Computed values

Compound & Case & Method & Remark & Anharmonic wavenumber estimated from a Morse potential [cm-1] \\
\hline
low-cristobalite SiO2(101) (single-silanol coverage: 4.9 nm⁻²) & band of the free N-H stretch of hydrogen-bonded NH2 bonded to Mo (one mode per cell) at the reacting site after the step O-MoOCl3* + NH3 → O-MoOCl2(NH2)* + HCl (earlier: MoOCl4 binds at O-H and loses Cl as HCl), in-plane cell area of 1.6 nm² & r²SCAN+rVV10 & such values missed their lab check in r2SCAN+rVV10; the product may have lower forms; rough for a hydrogen-bonded group & 3382 \\